Computed values

| Compound | Space group | System | Method | Remark | Result |
|---|---|---|---|---|---|
| HgSb2 | I4122 | (211) surface | r²SCAN+rVV10 | perhaps lowered by a distortion | specific surface energy 0.3 J/m2 |
| Pb2TiO4 | Pnma | - | DFT-HSE06 | - | average volume per atom 18 Å^3/atom |
| NaGdTiO4 | Pbcm | - | HSE06, on the structure from r²SCAN+U | - | ε_∞ 3.87 |
| Tl3CuBr6 | P2_1/c | - | r²SCAN+rVV10 | - | bulk modulus B_0 29 GPa |